Calculations on the initial uptake of tetrakis(dimethylamido)hafnium with no inhibitor on Si0.5Ge0.5(100)-(2×1), with one H on each dimer atom versus amorphous HfO2 with 6.7 OH per nm² (precursor at 10 Pa) with transition-state theory on HSE06-D3(BJ)//r2SCAN+rVV10 (no better than guessing on published processes) (remark: r2SCAN+rVV10 missed its lab check on sticking probabilities; first steps on ideal surfaces, not a film's selectivity; one patch of a glass that a learned potential made; this approach missed its lab check on selectivity; uptake on H-terminated SiGe may be too low) yield a log10 of the uptake rate on H-terminated SiGe over that on HfO2 (150 °C) of -1.6, a log10 of the uptake rate on H-terminated SiGe over that on HfO2 (250 °C) of -2.5 and a log10 of the uptake rate on H-terminated SiGe over that on HfO2 (350 °C) of -3.1.